Simulation summary

When the reaction Ge-H* + AlMe3 → Ge-Me* + AlHMe2 (ligand's swap with surface hydrogen) on 2×1-reconstructed Ge(100) with each dimer atom terminated by one H (1.28 nm² surface cell) is calculated with transition-state theory on rev-vdW-DF2//r2SCAN+rVV10 (remark: not checked against measurements), the log10 of the rate constant of crossing the barrier in s⁻¹ (from the adsorbed state, 300 °C) is 3.7 and the log10 of the rate constant of crossing the barrier in s⁻¹ (from the adsorbed state, 400 °C) is 4.9. We ran transition-state theory on rev-vdW-DF2//r2SCAN+rVV10 on the etch step OH(g) → OH (on the site's own Si and its neighbour Si), with the surface's Si-Si parted (the first reaction of OH• near the Si-Si back bond of (*Si)(*SiH)2Si(OH)) on Si(110) with a full layer of H, one on each top Si atom (1.25 nm² surface cell) (remark: r2SCAN+rVV10 missed its lab check on barriers; a barrierless path may exist; a lower path may exist; another bond may react more easily; semilocal DFT tends to lower or remove radicals' barriers) and found that its log10 of the rate constant of crossing the barrier in s⁻¹ (from the start of the path, 25 °C) is 10.4, its log10 of the rate constant of crossing the barrier in s⁻¹ (from the start of the path, 250 °C) is 11.3 and its log10 of the rate constant of crossing the barrier in s⁻¹ (from the start of the path, 600 °C) is 11.9. We ran transition-state theory on ωB97M-V//r2SCAN+rVV10 on the ligand transfer F* + AlCl2(CH3) → Cl* + AlFCl(CH3), which hands Cl to a top Zr atom (originally bonded to 6 F) on β-ZrF4(-111) (1.80 nm² cell) (remark: r2SCAN+rVV10 missed its lab check on barriers; a higher saddle may lie on the way; the products lie above the transition state) and found that its log10 of the rate constant of crossing the barrier in s⁻¹ (from the adsorbed state, 150 °C) is 5.4, its log10 of the rate constant of crossing the barrier in s⁻¹ (from the adsorbed state, 250 °C) is 6.8 and its log10 of the rate constant of crossing the barrier in s⁻¹ (from the adsorbed state, 350 °C) is 7.8. When the reaction O-H* + SnEt4 → O-SnEt3* + C2H6 (first ligand exchange) on α-cristobalite SiO2(101) at a hydroxyl coverage of 4.9 nm⁻² (one OH per silanol Si) (1.63 nm² supercell) is calculated with transition-state theory on r2SCAN+rVV10 (remark: this method missed its lab check on barriers), the log10 of the rate constant of crossing the barrier in s⁻¹ (from the adsorbed state, 100 °C) is 0.9, the log10 of the rate constant of crossing the barrier in s⁻¹ (from the adsorbed state, 200 °C) is 3.4, the log10 of the rate constant of crossing the barrier in s⁻¹ (from the adsorbed state, 300 °C) is 5.0 and the log10 of the rate constant of crossing the barrier in s⁻¹ (from the adsorbed state, 400 °C) is 6.1. When the etch step (*GeH)(*Si)2Si(OH) + H2O(g) + H2O(g) → (*GeH)(*Si)Si(OH)2 + *SiH + H2O(g) (H2O breaking the Si-Si back bond, with a second H2O as the proton's relay) on slab of Si0.5Ge0.5(100) with OH and H bonded to the Si and Ge atoms of each dimer, respectively, on alternating sides of the row (Si site with initial bond lengths Si–O 1.66 Å, Si–Si 2.35 and 2.36 Å, Si–Ge 2.47 Å, cleavage of the 2.36 Å bond, 1.22 nm² surface cell) is calculated with transition-state theory on rev-vdW-DF2//r2SCAN+rVV10 (remark: r2SCAN+rVV10 missed its lab check on barriers; one random arrangement of the alloy), the log10 of the rate constant of crossing the barrier in s⁻¹ (from the adsorbed state, 25 °C) is -16.7, the log10 of the rate constant of crossing the barrier in s⁻¹ (from the adsorbed state, 250 °C) is -5.1 and the log10 of the rate constant of crossing the barrier in s⁻¹ (from the adsorbed state, 600 °C) is 1.1. We ran transition-state theory on HSE06-D3(BJ)//r2SCAN+rVV10 on the reaction O-H* + InEt2(hmds) → O-InEt2* + SiMe3(NHSiMe3) (first ligand exchange; hmds = bis(trimethylsilyl)amido) on bixbyite In2O3(111) with a bridging hydroxyl coverage of 3.4 OH/nm² (1.78 nm² surface cell) (remark: r2SCAN+rVV10 missed its lab check on barriers; the products lie above the transition state) and found that its log10 of the rate constant of crossing the barrier in s⁻¹ (from the adsorbed state, 100 °C) is 10.6, its log10 of the rate constant of crossing the barrier in s⁻¹ (from the adsorbed state, 200 °C) is 11.1, its log10 of the rate constant of crossing the barrier in s⁻¹ (from the adsorbed state, 300 °C) is 11.5 and its log10 of the rate constant of crossing the barrier in s⁻¹ (from the adsorbed state, 400 °C) is 11.7. We ran transition-state theory on r2SCAN+rVV10 on the reaction O-H* + ZnEt2 → O-ZnEt* + C2H6 (first ligand exchange) on 4H-SiC(0001), with one OH on each top Si atom (0.98 nm² cell) (remark: this method missed its lab check on barriers; on the hexagonally stacked one of this polytype's two terraces) and found that its log10 of the rate constant of crossing the barrier in s⁻¹ (from the adsorbed state, 100 °C) is 7.2, its log10 of the rate constant of crossing the barrier in s⁻¹ (from the adsorbed state, 200 °C) is 8.2, its log10 of the rate constant of crossing the barrier in s⁻¹ (from the adsorbed state, 300 °C) is 8.9 and its log10 of the rate constant of crossing the barrier in s⁻¹ (from the adsorbed state, 400 °C) is 9.4. When the etch step (*N)2(*NH)Si(OH) + H2O(g) + NH3(g) → (*N)(*NH)Si(OH)2 + *NH + NH3(g) (H2O breaking the Si-N back bond (to *N), with NH3 as the proton's relay) on NH2/NH-terminated β-Si3N4(0001) (6.0 NH2/nm², 6.0 NH/nm²) (1.50 nm² surface cell) is calculated with transition-state theory on HSE06-D3(BJ)//r2SCAN+rVV10 with a ωB97M-V cluster correction (remark: r2SCAN+rVV10 missed its lab check on barriers; this method's largest rise lies between other states), the log10 of the rate constant of crossing the barrier in s⁻¹ (from the adsorbed state, 25 °C) is -27.6, the log10 of the rate constant of crossing the barrier in s⁻¹ (from the adsorbed state, 250 °C) is -10.8 and the log10 of the rate constant of crossing the barrier in s⁻¹ (from the adsorbed state, 600 °C) is -1.9.